Calculated properties

formula	space group	method	enthalpy of formation [eV atom⁻¹]
cubic O$_{3}$RhTl	Fd$\bar{3}$m, No. 227	DFT (r2SCAN)	-0.89